When the reaction Ge-Se + NH3 → Ge-NH2 + H-Se of one molecule with one Ge-Se bond in non-crystalline GeSe (at one 2.4 Å bond picked as typical, with the attacked Ge bonded to 2 Se and 2 Ge, and the leaving Se to 2 Ge at an angle of 94° to the bond, in the product) is calculated with r²SCAN+rVV10 (remark: a learned potential made the glass; other bonds change too), the distance from the attacked Ge to the leaving Se is 4.90 Å, the distance from the attacked Ge to the molecule's N is 1.97 Å, the distance from the molecule's N to the transferred H is 3.04 Å and the distance from the leaving Se to the transferred H is 1.48 Å.